{"formula": "Pb2PaMoO6", "sg": "C2/m", "xc": "r2SCAN+U", "Pa 5f orbital occupancy per atom": 1.6, "VBM-referenced center of mass of the occupied Pa 5f partial DOS [eV]": -3.21, "Mo 4d orbital occupancy per atom": 4.0, "VBM-referenced center of mass of the occupied Mo 4d partial DOS [eV]": -2.71, "O 2p orbital occupancy per atom": 4.8, "VBM-referenced center of mass of the occupied O 2p partial DOS [eV]": -3.58}
{"formula": "barium manganese iridium arsenide (BaMnIrAs₂)", "sg": "No. 119", "xc": "DFT-HSE06", "calculated bandgap energy [eV]": 0.00}
{"formula": "RuNiLiNa₃O₆", "sg": "No. 5", "xc": "r2SCAN+U", "enthalpy of formation [eV per atom]": -1.61}
{"formula": "LaPu4S5", "sg": "C2/m", "xc": "DFT-r2SCAN", "volume [Å3/atom]": 23.2}